Calculated properties

Compound	Space group	Case	Method	Calculated electronic band gap [eV]
Ni2Al2Si	P-3m1	-	DFT (LDA)	0.00
triclinic Lu<sub>2</sub>NbO<sub>5</sub>(OH)	P-1	spin-restricted	DFT-r2SCAN	3.64
BaAl2Te4	I422	-	DFT-r2SCAN	2.02
monoclinic NaLi<sub>4</sub>F<sub>5</sub>	C2/m	-	DFT-r2SCAN	9.15